The (100) facet of CrSnGeO6 (#102) (terminated by 2 O over O, from the bulk band edges) was studied in HSE06, where its ionization potential (IP) equals 8.73 eV. The (001) facet of EuRhSi3 (#107) (terminated by Rh over 2 Si) was studied in r2SCAN, where its work function Φ equals 4.45 eV. Vacancy-assisted diffusion of substitutional P on As sites in zinc-blende AlAs (#216) (q = -1) was studied in r2SCAN, where its migration energy (E_m) for three-dimensional transport equals 2.57 eV and its highest saddle-point energy for solute jumps equals 2.57 eV. A neutral vacant Ca site in CaCuIn2 (#63) (Ca-rich) was studied in r2SCAN, where its formation energy before relaxation equals 2.30 eV and its ΔM_net equals 0.0 Bohr magnetons. K on Ba's site in BaSr2MgSi2O8 (P-3m1) was studied in r²SCAN with HSE06 band edges (remark: further charges may be stable), where its transition level ε(0/-1) measured from the VBM equals 1.32 eV and its transition level ε(0/-1) measured down from the CBM equals 5.34 eV. BaRhSi (#129) was studied in r²SCAN+rVV10, where its layer thickness between outermost atomic planes equals 5.70 Å, its layer strain upon isolation from the bulk equals 0.0 %, its layer-to-layer distance in the crystal equals 9.83 Å and its nearest atom-pair distance across the interlayer gap equals 4.97 Å. Within r2SCAN, the (001) facet of Sr3Cd8Ge4 (#139) (terminated by Sr over Ge and, on the other side, terminated by Cd over 2 Cd) is found to have a surface energy averaged over both terminations of 0.82 J/m^2 and a tensile surface stress averaged over both faces and all in-plane directions of 0.4 N/m. Within r2SCAN, an isolated Ta impurity in MnFeGe (#164) (remark: it replaces Mn; with a chemical potential of -0.34 eV for the replaced atom) is found to have a solution energy relative to the elemental solute of -0.33 eV. Within HSE06, the (10-11) surface of SrZnNiF6 (P-31c) (ending in F over F and Ni, from the bulk band edges) is found to have a CBM depth below vacuum of 1.81 eV. Within HSE06, Zn vacancy in Ba2ZnBi2 (Ibam) is found to have a transition level ε(0/-1) measured from the VBM of 0.01 eV, a transition level ε(0/-1) measured down from the CBM of 0.54 eV, a transition level ε(-1/-2) measured from the VBM of 0.04 eV and a transition level ε(-1/-2) measured down from the CBM of 0.51 eV. The (110) facet of Sr3Ru2O9 (#2) (terminated by O over Sr2O4, O and 2 O, from the bulk band edges) was studied in r2SCAN, where its CBM depth below vacuum equals 4.78 eV. Within r2SCAN, the (001) surface of Cs2TeO4 (Pnma) (ending in O over CsTeO) is found to have a specific surface energy of 0.32 J/m^2. A neutral vacant C site in Nb4BC2 (#63) (C-rich) was studied in r2SCAN, where its formation energy before relaxation equals 2.25 eV and its ΔM_net equals 0.0 Bohr magnetons. The (110) facet of Na2ZnS2 (#72) (terminated by Na over S) was studied in r2SCAN, where its shift of the outer Na atoms toward the vacuum, relative to the slab midplane equals -0.51 Å. Within r2SCAN, the (010) facet of Fe2Pt3 (#43) (terminated by Pt over Fe) is found to have a work function Φ of 4.51 eV. A vacant Ba site in BaMgBiF (#129) was studied in r²SCAN+rVV10 with HSE06 band edges (remark: further charges may be stable), where its transition level ε(0/-1) measured from the VBM equals 0.05 eV, its transition level ε(0/-1) measured down from the CBM equals 1.45 eV, its transition level ε(-1/-2) measured from the VBM equals 0.19 eV and its transition level ε(-1/-2) measured down from the CBM equals 1.31 eV. Within r²SCAN with HSE06 band edges, a vacant Se site in β-LiAsSe2 (site 4a at 0.01 0.26 0.52, in the growth that favours it most) (remark: further charges may be stable) is found to have a defect formation enthalpy with the Fermi energy at midgap of 0.96 eV. Within r2SCAN, a neutral vacant Al site in NdNiAl4 (#63) (site 4a at 0 0 0, Al-rich) is found to have a formation energy before relaxation of 1.56 eV and a ΔM_tot (excluding 4f moments) of 0.0 Bohr magnetons. The (31-2) facet of Co3Ni8 (#12) (terminated by Co3Ni8 over Co3Ni8) was studied in r2SCAN, where its shift of the outer Co atoms toward the vacuum, relative to the slab midplane equals -0.04 Å and its shift of the outer Ni atoms toward the vacuum, relative to the slab midplane equals -0.03 Å. Within r2SCAN, the (100) surface of Zn2GeAs4 (Pnma) (ending in As over Zn2GeAs) is found to have a work function Φ of 5.05 eV. Within r²SCAN+U, the (-112) facet of triclinic perovskite BiNiO3 (terminated by 2 O over 2 O and O, from the bulk band edges) is found to have an ionization potential (IP) of 6.02 eV. Within r²SCAN with HSE06 band edges, a vacant Ba site in BaV8O21 (#2) (remark: further charges may be stable) is found to have a number of unpaired spins in charge state +2 of 2 and a number of unpaired spins in charge state -2 of 0.00. A F substitutional on S in BaPd2S4 (#11) (site 2e at 0.8 0.25 0.51) was studied in HSE06, where its transition level ε(+1/0) measured from the VBM equals 0.29 eV, its transition level ε(+1/0) measured down from the CBM equals 1.49 eV, its transition level ε(0/-1) measured from the VBM equals 0.84 eV and its transition level ε(0/-1) measured down from the CBM equals 0.94 eV. Within HSE06, the (101) facet of melilite-type Y2Be2GeO7 (terminated by Y over O, from the bulk band edges) is found to have an ionization potential (IP) of 7.52 eV.